GaAlN2 [P3m1] ((0001) biaxial strain, ε = -1.6%) was studied in PET-OMAD-S (machine-learned potential) (remark: without LO-TO splitting), where its ω_max(Γ) equals 703 cm⁻¹. Within DFT (LDA), CuGe2SnTe5 [P3m1] is found to have an average DOS within approximately ±0.2 eV of the Fermi level of 0.601 states/eV per atom. Within vdW-DF, AlBAs2 [P-3m1] is found to have a volume per atom of 20.5 A^3/atom. Within DFT (r2SCAN), AlGa2PAs2 [Imm2] is found to have a hole effective mass m_h* harmonically averaged over directions of 0.207 m_e, a Hill shear modulus of 49.44 GPa, a VRH-averaged elastic modulus E of 122.8 GPa, a polycrystalline Poisson's ratio ν (Hill average) of 0.241 and a Vickers hardness H_V from an empirical formula of 7.465 GPa. Sr3FeWO7 [I4mm] was studied in SevenNet-l3i5 (machine-learned potential), where its bulk modulus K equals 112 GPa. Within PBE+D3, Mg2Zn5STe6 [R3m] is found to have an electron effective mass of 0.15 m_e. LaPd2Sb2 [P4/nmm] was studied in DFT-PBE, where its average DOS within approximately ±0.2 eV of the Fermi level equals 0.392 states/eV per atom. Within HSE06@PBE, In2GaAlO6 [P-6m2] is found to have a calculated band-gap energy of 3.47 eV. Within DFT (r2SCAN), TiMoCu [F-43m] is found to have a total magnetic moment per atom of 1.00 Bohr magnetons per atom. Ga5InAs6 [P3m1] was studied in DFT-PBEsol (remark: without LO-TO splitting), where its ω_max(Γ) equals 276 cm⁻¹. Mg2HfTiO6 [Fm-3m] was studied in r2SCAN+rVV10 (remark: doubtful), where its hole effective mass m_h* harmonically averaged over directions equals 1.469 m_e. Within PBE+D3, a freestanding sheet of SnS2 (stannic sulfide) is found to have an ionization potential of 6.81 eV. GaScO3 [R3c] was studied in DFT-PBEsol, where its calculated smallest valence-to-conduction band gap at the same k-point equals 3.798 eV. Within DFT-PBEsol, Al5P4As [R3m] (remark: doubtful: it includes the strain energy of another functional's geometry) is found to have a formation energy of -0.54 eV/atom. A sheet of GeSSe was studied in r2SCAN+rVV10, where its ionization potential equals 5.88 eV. Hg4Cr2As3I3 [Pm] ((100) biaxial strain, ε = +0.75%) was studied in DFT-PBEsol, where its average DOS within approximately ±0.4 eV of the Fermi level equals 0.240 states/eV per atom, its spin polarisation in the vicinity of the Fermi level equals 69.16 %, its largest atomic spin magnetic moment equals 3.772 μ_B, its total energy per atom referenced to zero strain equals 0.261 meV per atom and its average in-plane stress (tensile positive) equals 0.274 GPa.